{"formula": "amorphous tin-germanium-selenium (14 at.% Sn, 50 at.% Ge and 36 at.% Se)", "xc": "r2SCAN with HSE06's shift", "remark": "a learned potential made the glass", "index of refraction (n) for 1550 nm light": 4.387}
{"formula": "amorphous Ge35Sb29Se36", "xc": "r2SCAN with HSE06's shift", "remark": "a learned potential made the glass", "index of refraction (n) for 1550 nm light": 4.476}
{"formula": "Ge0.3Se0.55S0.15 glass", "xc": "r2SCAN with HSE06's shift", "remark": "a learned potential made the glass", "index of refraction (n) for 1550 nm light": 2.331}
{"formula": "Ge0.21As0.42Te0.37 glass", "xc": "r2SCAN with HSE06's shift", "remark": "a learned potential made the glass", "index of refraction (n) for 1550 nm light": 4.150}
{"formula": "amorphous Ge40Sb23Te37", "xc": "r2SCAN with HSE06's shift", "remark": "a learned potential made the glass", "index of refraction (n) for 1550 nm light": 5.217}
{"formula": "amorphous Ge29Se71", "xc": "r2SCAN with HSE06's shift", "remark": "a learned potential made the glass", "index of refraction (n) for 1550 nm light": 2.397}
{"formula": "Ge0.22As0.26Te0.52 glass", "xc": "r2SCAN with HSE06's shift", "remark": "a learned potential made the glass", "index of refraction (n) for 1550 nm light": 4.224}
{"formula": "amorphous As21Se79", "xc": "r2SCAN with HSE06's shift", "remark": "a learned potential made the glass", "index of refraction (n) for 1550 nm light": 2.708}